DFT results

[r2SCAN+rVV10] TaS2 (No. 166), point defect Sn(Ta), 1 out of 8: length of lattice vector a = 3.445 Å, c-axis length = 35.74 Å, doped-site bond distance d_avg, averaged over the 6 nearest neighbours = 2.541 Å, change in cell volume per atom = 3.466 %
[r²SCAN] zinc-blende ZnSe (F-43m), Rh substituting for Zn, 1 in 16: length of lattice vector a = 5.672 Å, doped-site bond distance d_avg, averaged over the 4 nearest neighbours = 2.493 Å, change in cell volume per atom = 0.358 %
[r²SCAN] TiBi2 (No. 140): length of lattice vector a = 7.023 Å, c-axis length = 5.895 Å, ρ = 10.64 g/cc, average nearest-neighbor distance = 3.004 Å, minimum nearest-neighbour distance = 2.947 Å
[r²SCAN] ordered In0.625Ga0.375N (No. 6), point defect C(N) (site 7 of 8), 1 out of 16: length of lattice vector a = 5.920 Å, cell length b = 3.392 Å, c-axis length = 11.14 Å, doped-site bond distance d_avg, averaged over the 4 nearest neighbours = 2.102 Å, change in cell volume per atom = 0.545 %
[r²SCAN] MgCu8In3 (No. 8), point defect Zn(In) (next to 12 Cu, 1 In and 3 Mg), 1 out of 9: length of lattice vector a = 8.565 Å, cell length b = 4.939 Å, c-axis length = 8.589 Å, doped-site bond distance d_avg, averaged over the 16 nearest neighbours = 2.891 Å, change in cell volume per atom = -0.890 %
[r²SCAN] Y2InN (R-3m), P substituting for N, 1 in 7: length of lattice vector a = 3.589 Å, c-axis length = 23.51 Å, doped-site bond distance d_avg, averaged over the 6 nearest neighbours = 2.649 Å, change in cell volume per atom = 3.369 %
[r2SCAN+D3(BJ)] hexagonal GaTe (No. 194), point defect Ni(Ga), 1 out of 16: length of lattice vector a = 4.071 Å, c-axis length = 16.68 Å, doped-site bond distance d_avg, averaged over the 4 nearest neighbours = 2.417 Å, change in cell volume per atom = -1.795 %
[HSE06] Hf2PtNiGe2 (No. 8): length of lattice vector a = 7.310 Å, cell length b = 4.222 Å, c-axis length = 7.311 Å, ρ = 11.80 g/cc, average nearest-neighbor distance = 2.538 Å, avg. distance from Ni to its 8 NNs = 2.547 Å
[r²SCAN] NiAgCu2In8 (C222), Co substituting for Cu (next to 8 In and 2 Ni), 1 in 6: length of lattice vector a = 5.331 Å, cell length b = 9.393 Å, c-axis length = 9.480 Å, doped-site bond distance d_avg, averaged over the 10 nearest neighbours = 2.715 Å, change in cell volume per atom = -0.598 %
[PBEsol] CrIr5 (P-62m): length of lattice vector a = 4.685 Å, c-axis length = 4.295 Å, ρ = 20.61 g/cc, average nearest-neighbor distance = 2.649 Å, minimum nearest-neighbour distance = 2.642 Å
[r²SCAN] FePt3 (No. 123), point defect Sn(Fe), 1 out of 8: length of lattice vector a = 3.915 Å, c-axis length = 3.879 Å, doped-site bond distance d_avg, averaged over the 12 nearest neighbours = 2.810 Å, change in cell volume per atom = 1.459 %
[r²SCAN] Sr2PdCuAs2 (P-6m2), Ba substituting for Sr, 1 in 8: length of lattice vector a = 4.273 Å, c-axis length = 8.895 Å, doped-site bond distance d_avg, averaged over the 12 nearest neighbours = 3.357 Å, change in cell volume per atom = 1.513 %